Computed values

AlIn2Sb2As (Cm)
functional: DFT (PBEsol)
volume per atom: 30 Å³/atom

Ni3MnHf2 (R-3m), collinear uudd ordering
functional: DFT (r2SCAN)
net spin moment: 0.0 μ_B/atom

GeCl2Br2 (C2/c), at 1.5 GPa
functional: rev-vdW-DF2
volume per atom: 27 Å³/atom

Ni3Cu7 (C2/m)
functional: DFT (r2SCAN)
DOS within ~0.2 eV of EF: 0.554 states/eV per atom

SrN6 (P21/m), [100] axis strained uniaxially by +1.5%
functional: LAK
energy at which optical absorption first reaches 10 per micrometre: 4.821 eV
R at 589 nm: 11.43 %
refractive index at 589 nm: 2.022
extinction coefficient κ (λ = 589 nm): 0.000
refractive index at 193 nm: 1.370
extinction coefficient κ (λ = 193 nm): 2.693

Ti4Sr4O11 (Amm2)
functional: MACE-MPA-0 (machine-learned potential)
bulk modulus: 139 GPa

ZnV4C2As (P-6m2), [11-20] axis strained uniaxially by -1.5%
functional: HSE12s
DOS within ~0.2 eV of EF: 0.399 states/eV per atom
strain energy: 2.756 meV per atom
longitudinal stress in uniaxial tension (+) or compression (−): -5.211 GPa

Li2NiFe (P4mm)
functional: DFT (r2SCAN)
remark: doubtful: it includes the strain energy of another functional's geometry
ΔEf: 0.2 eV/atom

CdHgZn4O6 (P3m1)
functional: DFT (r2SCAN)
crystal density: 6.915 g/cm³
avg. NN distance rNN: 2.013 angstrom
cell length a: 3.321 angstrom
lattice parameter c: 16.86 angstrom
average of the 4 shortest interatomic distances from the O site: 2.067 angstrom

Ca6MoWO12 (R-3), +2% uniaxial strain along [11-20]
functional: DFT (r2SCAN)
volume per atom: 14 Å³/atom

germanium carbide (P63/mmc), uniaxially strained by -3.6% along [0001], zero transverse strain
functional: r2SCAN+rVV10
remark: without LO-TO splitting
highest phonon wavenumber at q = 0 (without LO–TO splitting): 870 cm-1

Zr3Ni4Zn2 (C2/m)
functional: DFT (r2SCAN)
DOS within ~0.2 eV of EF: 0.648 states/eV per atom